Calculations on Zn on In's site next to interstitial F in bixbyite In2O3 (Ia-3) (charge -1, spin 1/2, on the In site with 6 O at a mean 2.18 Å, about C1 symmetry, nucleus: In with 6 O at 2.13 to 2.27 Å, 2.27 Å from the atom with the most spin) with PBEsol on HSE06 geometries (remark: the isotropic part lacks core polarization) yield an isotropic ¹¹⁵In hyperfine coupling a of -85.9 MHz and an axial ¹¹⁵In hyperfine coupling b (A∥ = a + 2b) of -2.01 MHz.